According to r2SCAN+rVV10 and r2SCAN, trigonal BaCa₂Te₃ in P3̄m1 has an average LO phonon energy of 23 meV. At the r2SCAN level, orthorhombic Ca₅Al₂Sb₆ in Pbam shows an E_g at 300 K (r2SCAN+rVV10) of 0.30 eV. Experiment gives it a band gap of 0.5 eV. According to r2SCAN+U, GdFeO3 in Pnma (at 300 K) has a median heat-carrier MFP of 52 nm, a thermal-conductivity-weighted median phonon group velocity of 2.9 km/s and a median relaxation time of heat-carrying phonons of 16 ps. According to r2SCAN+U+rVV10, trigonal iron trichloride in P312 (at 300 K) has a phonon frequency at which cumulative κ_lat reaches 50% of the total of 45 cm-1 and a phonon frequency at which cumulative κ_lat reaches 90% of the total of 105 cm-1. At the HSE06 + spin-orbit coupling level, holes in rhombohedral KZn₄Sb₃O₁₂ in R3 (remark: The holes are so heavy that they may hop rather than move in bands, which the calculation assumes) shows a highest power factor normalised by the relaxation time at 300 K of 13 ×10¹⁰ W/(m K² s), a highest power factor normalised by the relaxation time at 600 K of 15 ×10¹⁰ W/(m K² s) and a highest power factor normalised by the relaxation time at 900 K of 15 ×10¹⁰ W/(m K² s). At the r2SCAN + spin-orbit coupling level, holes in Sn2O3 in C2/m shows a thermoelectric power (TEP) at 300 K with doping of 1e+18 per cubic centimetre of 639 μV/K, a thermoelectric power (TEP) at 300 K with doping of 1e+19 per cubic centimetre of 441 μV/K, a thermoelectric power (TEP) at 300 K with doping of 1e+20 per cubic centimetre of 246 μV/K and a thermoelectric power (TEP) at 300 K with doping of 1e+21 per cubic centimetre of 73 μV/K. According to HSE06 + spin-orbit coupling, holes in trigonal La₃Ga₂AlO₉ in P3̄m1 has a highest power factor normalised by the relaxation time at 300 K of 42 ×10¹⁰ W/(m K² s), a highest power factor normalised by the relaxation time at 600 K of 80 ×10¹⁰ W/(m K² s) and a highest power factor normalised by the relaxation time at 900 K of 100 ×10¹⁰ W/(m K² s). According to r2SCAN, rhombohedral Hf₂V₃Ni in R3̄m has a ħω_p of 3.3 eV, a r.m.s. band velocity at the Fermi level of 0.26 ×10⁶ m/s, a D(E_F) including both spins of 0.97 per eV per atom, an electron-phonon coupling parameter λ_ep of 0.68, a transport EPC parameter of 0.68 and a median phonon energy weighted by α_tr²F(ω)/ω of 19 meV. At the r2SCAN level, rhombohedral Sc₄PdPt₂Zn in R3̄m shows a median phonon energy weighted by contribution to the resistivity at 77 K of 6.2 meV. According to r2SCAN+rVV10, tetragonal BaSr₂CaSb₂O in I4mm (at 300 K) has a third-order force as a percentage of the second-order force for classical thermal displacements of 17, a percentage of the inverse lifetime of heat-carrying phonons due to four-phonon collisions of 10 and a percentage contribution of tunneling to thermal conductivity of 5. At the HSE06 + spin-orbit coupling level, MgHg2CdTe4 in I-42m shows a Seebeck coefficient S (undoped, DOS scattering, 600 K) of -708 μV/K and a Seebeck coefficient S (undoped, DOS scattering, 900 K) of -468 μV/K. According to r2SCAN, orthorhombic RbNd₂CuS₄ in Cmcm (at 600 K) has a phonon frequency below which 50% of the heat is carried for a grain size of 100 nm of 45 cm-1 and a phonon frequency below which 90% of the heat is carried for a grain size of 100 nm of 104 cm-1. At the HSE06 + spin-orbit coupling level, electrons in rhombohedral Cs₄CaMg₃F₁₂ in R3̄m shows a thermoelectric power (TEP) at 900 K with doping of 1e+18 per cubic centimetre of -534 μV/K, a thermoelectric power (TEP) at 900 K with doping of 1e+19 per cubic centimetre of -337 μV/K and a thermoelectric power (TEP) at 900 K with doping of 1e+20 per cubic centimetre of -155 μV/K. At the r2SCAN + spin-orbit coupling level, orthorhombic BaCu₃InS₄ in Ama2 (remark: The undoped crystal's own electrons and holes change the coefficient by 10 μV/K or more up to 10¹⁸ per cm³ at 900 K, and the second set's often at heavier doping and lower temperature too. Those values hang on the gap, and on giving electrons and holes the same relaxation time. r2SCAN usually makes a gap too narrow. HSE06 gives these bands a gap of 2.03 eV) shows an intrinsic carrier conc. (T = 600 K) of 8.3e+14 per cm³ and an intrinsic carrier conc. (T = 900 K) of 6.9e+16 per cm³. At the HSE06 + spin-orbit coupling level, holes in ruarsite (RuAsS) in P21/c shows a thermoelectric power (TEP) at 300 K with doping of 1e+18 per cubic centimetre of 586 μV/K, a thermoelectric power (TEP) at 300 K with doping of 1e+19 per cubic centimetre of 391 μV/K, a thermoelectric power (TEP) at 300 K with doping of 1e+20 per cubic centimetre of 217 μV/K and a thermoelectric power (TEP) at 300 K with doping of 1e+21 per cubic centimetre of 91 μV/K. At the r2SCAN + spin-orbit coupling level, holes in monoclinic MgZn₂(AsO₄)₂ in P2₁/c shows a thermoelectric power (TEP) at 300 K with doping of 1e+18 per cubic centimetre of 754 μV/K, a thermoelectric power (TEP) at 300 K with doping of 1e+19 per cubic centimetre of 556 μV/K, a thermoelectric power (TEP) at 300 K with doping of 1e+20 per cubic centimetre of 358 μV/K and a thermoelectric power (TEP) at 300 K with doping of 1e+21 per cubic centimetre of 167 μV/K.